Simulation summary

rhombohedral BaBiO3, Se_{O} center, 1 of 18 replaced | PBEsol+D3 (remark: doubtful: it includes the strain energy of another functional's geometry) | substitutional energy 2.77 eV